First-principles data

Formula; System; Functional; Remark; Vacuum-level shift ΔE_vac from the unmodified surface, with the slab-interior potential as reference [eV]
rearranged bare β-Ga2O3(010) after HCl adsorption to a coverage of 7.3 nm⁻²; 1.37 nm² cell; HSE06//r2SCAN+rVV10; a rebuilt layer, which a real surface needn't reach; 0.17